Calculated properties

5-layer MoSe2 stacked AbA BcB CaC BcB CaC from bottom to top, stacking sequence read from the bottom up, capital letters denote anions by optB86b-vdW (remark: not checked against measurements) => valence band edge Ev relative to the vacuum above the top surface -5.217 eV, CBM energy referenced to the top-surface vacuum level -4.286 eV